DFT results

Within r2SCAN+rVV10, LiSnBr3 (space group Cmc2_1) is found to have a CBM effective mass of 0.79 m₀.